rhombohedral CdIn2SiO6 (R3), +4.5% strain applied along the [0001] axis | r2SCAN0 | theoretical E_gap 3.9 eV
C8H8Sb2Se2 (C2/c), at 3 GPa | HSE06+D3(BJ) | density of electronic states g(E) within roughly 0.4 eV on either side of the Fermi level 0.088 states/eV per atom
FeB-type TiSi | TM | density of electronic states g(E) within roughly 0.2 eV on either side of the Fermi level 0.294 states/eV per atom
orthorhombic TiNb11 (Immm) | r2SCAN | a 4.651 Å | lattice constant b 9.358 Å | c 9.873 Å | density 8.269 g/cm^3 | mean nearest-neighbour (NN) spacing 2.832 Å | minimum first-shell distance around Ti 2.862 Å
cubic Fe7Ni (Fm-3m) | PBEsol (remark: not the ground state; doubtful) | bulk modulus B 226 GPa
tetragonal Cs2SrCdSb2 (P-4m2) | PET-OMAD-S (machine-learned potential) | E_form -0.6 eV per atom
monoclinic Mg3Nb2O8 (C2/m), -2% strain applied along the [100] axis | HSE06 | theoretical E_gap 6.0 eV
C10H7F2NO3S (P-1) | r2SCAN+D3(BJ) (remark: doubtful) | directional harmonic mean hole mass ⟨1/mh*⟩⁻¹ 4.143 m0
tetragonal NbMoW2Ru4Co8 (I4mm) | PBEsol | mean atomic volume 12 Å³ per atom
triclinic C18H10Cl2 (P-1), at 6 GPa | r2SCAN+D3(BJ) | wavenumber of the lowest-lying optical phonon at the Brillouin zone centre (negative if imaginary) 33.72 cm-1
cubic Ti3SnO (Pm-3m) | r2SCAN (remark: doubtful) | E_form -1.3 eV per atom
orthorhombic InAl2As3 (Imm2), +1% strain applied along the [001] axis | LDA | mean atomic volume 24 Å³ per atom
Mg2CdZnS4 (P1) | PBEsol (remark: doubtful: it relaxed to a cell whose proportions differ from the given one's by over 8%) | mean atomic volume 22 Å³ per atom
Bi3SbSe2Te4 (Pm), -1% biaxial strain in the (010) plane | evGW0@r2SCAN | theoretical Eg^dir 0.455 eV
monoclinic ZrSn2S4Se2 (C2/m), -1.5% biaxial strain parallel to (001) | HLE17 | theoretical E_gap 0.7 eV
cubic WCo3 (Pm-3n), ferromagnetic | PBEsol | density of electronic states g(E) within roughly 0.2 eV on either side of the Fermi level 1.090 states/eV per atom | degree of spin polarisation around EF -80.53 % | largest local spin magnetic moment μ_spin 0.990 μB